Calculated properties

crystal, space group, case, method, lattice constant a [Å], lattice constant b [Å], lattice constant c [Å], density [g/cm³], mean distance to the nearest neighbour [Å], shortest distance from Sb to its first shell of neighbours [Å]
Ga₂AlSb₃, C2/m, "(001) biaxial strain, ε = -2%", DFT (r2SCAN), 5.868, 5.585, 8.322, 6.490, 2.793, 2.793